Calculated properties

r²SCAN+rVV10 gives SnCaO2 (P4mm, #99) an atomic volume of 17 Å3/atom.
PBE gives In3GaO6 (Cm, #8) (+2.4% equibiaxial strain in (001)) a m_e* of 0.17 m_0.
HSE06 predicts that a 2D slab of Si has a vacuum work function of 4.6 eV.
PET-MAD-S 1.6 (machine-learned potential) gives WZrO5 (Pm, #6) an atomic volume of 14 Å3/atom.
PBE+D3 predicts that Ga2SeS (P6_3mc, #186) (+2% [1-100] uniaxial strain) has an atomic volume of 24 Å3/atom.
PET-OMat-S (machine-learned potential) gives In5P3As2 (R3m, #160) (+2.4% equibiaxial strain in (0001)) an atomic volume of 29 Å3/atom.
HSE06@PBE gives hexagonal Na3Sb a computed minimum vertical band gap of 1.018 eV. In experiments on Na3Sb (P63/mmc), the band gap is 1.1 eV (hexagonal, Na3As type, n-type).
LDA gives ZnMgO2 (P3m1, #156) (12% unlike-species pairs, P3m1 ordering) a ΔH_f of -2.2 eV per atom.